Simulation summary

Formula, Space group, Functional, Result
Sc₂AlIn, Fm-3m, LDA, formation energy per atom -0.48 eV atom⁻¹
HfPd3, Pm-3m, rSCAN, electronic DOS in a window of about ±0.4 eV centered on the Fermi energy 0.403 states/eV per atom